## Ti2S3Te (space group P3m1), at 6 GPa
optB88-vdW results
V/N: 19.3 Å3/atom

## C$_{8}$H$_{5}$ClAs$_{4}$ (space group P$\bar{1}$, No. 2)
SOGGA results
calculated band gap: 1.46 eV

## MgCu$_{2}$ZnO$_{4}$ (space group Pmm2, No. 25), constrained to the MgSn$_{2}$ZnO$_{4}$ lattice
PBEsol+DMFT results
largest long-lived d-shell local moment in the paramagnetic state: 0.868 Bohr magnetons
max. instantaneous d moment: 0.948 Bohr magnetons

## MgGa2SiN4 (space group Pmm2)
HSE12 results
calculated min. direct gap: 3.366 eV

## VPd$_{3}$ (space group P6$_{3}$/mmc, No. 194)
DFT-r2SCAN results
net magnetic moment μ: 0.00 μB/atom

## RuNiCu (space group Imm2, No. 44)
DFT-r2SCAN results
lattice parameter a: 2.528 Å
b: 3.637 Å
unit cell dimension c: 7.799 Å
crystal density: 10.34 g/cm3
average nearest-neighbour interatomic distance: 2.528 Å
minimum distance from Cu to its nearest neighbors: 2.528 Å

## YSc2InN4 (space group P2/m)
DFT-PBEsol results
K$_{0}$: 190 GPa

## CaAg$_{6}$Si$_{2}$ (space group P4/mmm, No. 123)
DFT-r2SCAN results
lattice parameter a: 4.304 Å
unit cell dimension c: 8.906 Å
crystal density: 7.482 g/cm3
average nearest-neighbour interatomic distance: 2.651 Å

## In (space group I4/mmm), +2% uniaxial strain along [001]
HSE12 results
DOS near E$_{F}$ (about ±0.2 eV): 0.354 states/eV per atom
average Fermi velocity: 18.69 10⁵ m/s

## Cu₄PbS₄Se₂Si (space group Cm)
r2SCAN+SOC results
calculated band gap: 0.00 eV

## Cs3CrO8 (space group I-42m)
AM05 results
net magnetic moment μ: 0.08 μB/atom

## C$_{10}$H$_{10}$O$_{2}$S$_{2}$ (space group C2/c, No. 15), biaxially strained by +1.5% in the (010) plane, cell otherwise fixed
HSE06+D3 results
calculated min. direct gap: 4.792 eV
strain energy per atom: 0.005 meV/atom
average in-plane stress (tensile positive): 0.357 GPa

## Al$_{5}$InNP$_{3}$As$_{2}$ (space group Pm, No. 6)
SOGGA11 results
K$_{0}$: 85 GPa

## Mn$_{2}$CrTe$_{6}$ (space group C2/m, No. 12), constrained to the V$_{2}$CrTe$_{6}$ lattice
PBEsol+DMFT results
largest long-lived d-shell local moment in the paramagnetic state: 3.137 Bohr magnetons
max. instantaneous d moment: 3.392 Bohr magnetons

## KInBiH (space group P3m1, No. 156)
r2SCAN+rVV10 results
V/N: 28.3 Å3/atom

## VMnIrRh (space group Pmmm, No. 47), +3% biaxial strain parallel to (001)
v2-sregTM results
remark: doubtful
net magnetic moment μ: 0.40 μB/atom